Computed values

With DFT-HSE06, we obtain for an oxygen divacancy (v_O–v_O) in HfO2 [Pca21] (charge -1, spin 1/2, on the O site with 4 Hf at a mean 2.18 Å and the O site with 4 Hf at a mean 2.18 Å, about C1 symmetry, nucleus: Hf with 6 O at 2.04 to 2.23 Å, 3.84 Å from the atom with the most spin) (remark: hardly checked against measurements for such a metal; this charge is never the stable one; the electron may be partly the host's own; the orbital term is left out, and may be large; the isotropic part lacks core polarization) a principal ¹⁷⁷Hf hyperfine value (smallest in size) of 59.0 MHz, a principal ¹⁷⁷Hf hyperfine value (middle in size) of 61.9 MHz and a principal ¹⁷⁷Hf hyperfine value (largest in size) of 77.0 MHz.